At the r²SCAN molecular dynamics level, one impact of a neutral 25 eV Xe atom on Si(100)-(2×1), with one Cl on each dimer atom (incident along the normal, on a line that passes 1.91 Å from Si 1.2 Å below the top and 0.14 Å from Si 2.5 Å below the top, slab at 0 K, depths below the host's highest atom, negative above it) (remark: one trajectory, not a mean) shows a kinetic energy of the slab (at 1.3 fs) of 0.00 eV, a kinetic energy of the slab (at 11.6 fs) of 0.00 eV, a kinetic energy of the slab (at 22.3 fs) of 0.01 eV, a kinetic energy of the slab (at 33.2 fs) of 0.07 eV, a kinetic energy of the slab (at 44.5 fs) of 0.47 eV and a kinetic energy of the slab (at 56.1 fs) of 1.45 eV.

At the RPBE-D3//r²SCAN+rVV10 level, SiH3(NMe2) adsorbed on GaAs(100)-(2×2), ending in As-S pairs (not dissociated, surface concentration 0.78E14 cm-2) (remark: not checked against measurements) shows an adsorption energy (negative if bound) of -0.50 eV.